Computed values

Formula & Symmetry & System & Theory & Remark & Result & experimental value \\
\hline
V$_{2}$W$_{2}$S$_{5}$Te$_{3}$ & P3m1, no. 156 & on the lattice of W2Mo2S5Te3 & HSE06+D3(BJ) & - & calculated E$_{g}$ 0.00 eV & - \\
Sc2OS2 & P4/nmm & +1.2% biaxial strain in the (001) plane & GGA-PBEsol & - & electronic density of states near the Fermi level (within about 0.2 eV) 0.192 states/eV per atom; elastic strain energy 3.118 meV/atom; mean in-plane stress (negative in compression) 2.524 GPa & - \\
Ca3STe2 & P-3m1 & - & MVS & - & directional harmonic mean hole mass ⟨1/m$_{h}$*⟩⁻¹ 0.421 m_0 & - \\
VLiCs$_{2}$I$_{6}$ & P-3m1, no. 164 & +3% uniaxial strain along [0001] & r²SCAN & - & average transverse strain -0.235 % & - \\
FeIn2SnO6 & R3 & - & SevenNet-l3i5 (machine-learned potential) & - & elastic stiffness coefficient c$_{44}$ 39.54 GPa; VRH Poisson's ratio 0.349; longitudinal sound speed in the polycrystalline material 5.468 km/s; shear sound speed (polycrystalline) 2.632 km/s; θ$_{D}$ from the mean sound velocity 377.9 K & - \\
Al$_{4}$CuIrBa$_{2}$ & Amm2, no. 38 & +1.2% biaxial strain in the (100) plane & GGA-PBEsol & - & volume 23.4 Å³/atom & - \\
ZrCdN$_{2}$ & I4$_{1}$/amd, no. 141 & on the lattice of MgZrN2 & HSE & - & calculated E$_{g}$ 1.19 eV & - \\
OsSrF$_{6}$ & R-3, no. 148 & - & GGA-PBEsol & - & lowest optical phonon frequency at Γ (imaginary shown as negative) 75.69 cm⁻¹ & - \\
MnV$_{3}$Zn$_{2}$O$_{8}$ & R-3m, no. 166 & +0.75% biaxial strain in the (0001) plane & GGA-PBEsol & - & volume 10.5 Å³/atom & - \\
SrCu2SiS4 & P-42c & at 6 GPa & r²SCAN & - & volume 19.6 Å³/atom & - \\
InSb & Cmcm, no. 63 & +0.5% biaxial strain in the (010) plane & HSE & - & calculated E$_{g}$ 0.00 eV & unstrained InSb (zincblende, F-43m): band gap 0.18 eV (298 K) \\
WMoLa$_{2}$N$_{6}$ & R3, no. 146 & on the lattice of Lu2MoWN6 & HSE & - & calculated E$_{g}$ 1.71 eV & - \\
PtSnS$_{4}$ & P2/c, no. 13 & - & PBE0 & - & calculated E$_{g}$ 2.66 eV & - \\
Y$_{2}$OS$_{2}$ & P4/nmm, no. 129 & on the lattice of Bi2OS2 & rVV10 & - & bulk modulus B 54 GPa & - \\
ScRbS$_{2}$ & P6$_{3}$/mmc, no. 194 & - & HSE & - & density 3.327 g/cm³; average distance from each atom to its closest neighbor 2.781 Å; unit-cell parameter a 3.847 Å; cell length c 15.15 Å; average nearest-neighbor distance at the 6-coordinate Rb site 3.271 Å & - \\
Cd$_{5}$FeZr$_{6}$ & Immm, no. 71 & - & r²SCAN & doubtful: it includes the strain energy of another functional's geometry & formation energy from the elements -0.06 eV/atom & - \\